With r²SCAN, we obtain for LaAl3 in Cmcm a permittivity at 633 nm (ε1) of -1.5 and a permittivity at 633 nm (ε2) of 28.

Calculations on Cu2Te3 in R-3m with r2SCAN+rVV10 yield a bulk modulus of 66 GPa.